{"compound": "BaNdGaO₄", "space_group": "I4mm", "method": "an optimally tuned hybrid (PBE-based)", "remark": "4f levels left out", "calculated energy difference ΔEg between the smallest direct and fundamental band gaps using the optimally tuned (OT) hybrid [eV]": 0.12, "tuned short-range Hartree–Fock exchange fraction [%]": 22.6, "spread of the Wannier function used for tuning [Å²]": 1.71}